## the reaction B2* → 2 B* on Ru(0001)
harmonic transition-state theory on RPBE//rev-vdW-DF2 results
200 °C forward rate constant, log10(k/s⁻¹): 5.8
300 °C forward rate constant, log10(k/s⁻¹): 7.1
400 °C forward rate constant, log10(k/s⁻¹): 8.0
log10 of the reverse rate constant in s⁻¹ at 300 °C, per site at unit coverages: 8.3

## surface reaction MoO_ad → Mo_ad + O_ad on C/Mo(110) (C precoverage 7.1 atoms nm⁻²), surface cell area 1.12 nm²
harmonic transition-state theory on rev-vdW-DF2 results
remark: this method missed its lab check on clean surfaces' barriers; the surface itself rearranges; the layer rearranges into a higher form than its reference, and a lower one may exist; the layer has a lower arrangement that the search missed; the search may have missed a lower arrangement of the layer; may include a further rebuilding of the surface; only an estimate, as no saddle converged
200 °C forward rate constant, log10(k/s⁻¹): 3.3
300 °C forward rate constant, log10(k/s⁻¹): 5.0
400 °C forward rate constant, log10(k/s⁻¹): 6.2